the transition state of the gas-phase reaction HfCpCl3 + cyclo[CH2SiH2CH2SiH2] → Hf(CH2SiH2CH2SiH2(cyclo[CHCHCHCHCH]))Cl3 (singlet path; second reactant: a molecular model of a carbosilane ring of two Si; surface modeled: a low-k organosilicate) was studied in ωB97X-D3(BJ) (remark: another of the model's groups binds in the highest saddle, which may lie too low), where its Mayer bond order of the additional C–Si bond between the two reactants equals 0.28.